Computed values

| Crystal | Theory | min. optical phonon freq. at Γ (imag. as negative) [cm-1] |
|---|---|---|
| B19 TiPt | PBEsol | 71.29 |